TASK predicts that an N vacancy near the interface of Si4O5N2 on Si(001) (3.4 Å into the amorphous Si4O5N2 from interface 1, at a site bonded to 3 Si) (remark: one site in one model; one charge is only metastable; the same calculation in HSE06 missed its lab check) has a transition level above valence band of Si (0/-1) of 1.06 eV.
HISS predicts that a missing Si atom close to the SiO2/Si(110) heterointerface (4.7 Å into the Si from interface 1, at a site bonded to 4 Si) (remark: one site in one model; one charge is only metastable; a nearby site is lower; a lower state of another sort isn't counted; the same calculation in HSE06 missed its lab check) has a transition level above valence band of Si (+2/+1) of -0.12 eV.
HISS predicts that near-interfacial oxygen vacancy in the Si2N2O/Si(001) system (distance to interface 2 = 1.8 Å, in a-Si2N2O, Si coordination number 2) (remark: one site in one model; a lower state of another sort isn't counted; the same calculation in HSE06 missed its lab check) has a transition level above valence band of Si (+2/+1) of 0.18 eV and a transition level above valence band of Si (+1/0) of 0.81 eV.
TASK gives interstitial H near the interface of Si3N4 on Si(001) (1.6 Å into the Si from interface 2, bonded to 2 Si at charge +1, bonded to 1 Si at charge -1) (remark: one site in one model; one charge is only metastable; the same calculation in HSE06 missed its lab check) a transition level above valence band of Si (+1/0) of 1.08 eV.
r2SCAN gives an O vacancy near the interface of HfO2/SiO2 on Si(001) (0.1 Å into the amorphous SiO2 from interface 2, the first interface of SiO2 with HfO2, at a site bonded to 2 Hf + 1 Si) (remark: one site in one model; not converged with the cell's size; the same calculation in HSE06 missed its lab check) a transition level above valence band of Si (+2/0) of 0.07 eV.
TASK predicts that a Si dangling bond (backed by two Si and one O) with P in place of the Si near the interface of HfO2 on Si(001) (at a depth of 0.5 Å in Si, measured from interface 1 between its upper (001) face and HfO2) (remark: one site in one model; the same calculation in HSE06 missed its lab check) has a transition level above valence band of Si (0/-2) of 0.66 eV.